DFT results

Formula & Symmetry & Case & Theory & Remark & Ionization potential [eV] \\
\hline
WMoO$_6$ & Pm & sheet, 2 layers & vdW-DF-C09 & doubtful & 7.68 \\
MoReS2Te2 & Imm2 & (110) surface, 10.0 Å film & PBEsol & - & 4.72 \\